Simulation summary

compound & space group & theory & average volume per atom [A^3/atom] \\
\hline
MnGa$_{3}$ & Fmmm, #69 & HSE06 & 16.8 \\
ScIn$_{3}$Si$_{4}$O$_{14}$ & R$\bar{3}$m, #166 & SevenNet-0 (machine-learned potential) & 9.8 \\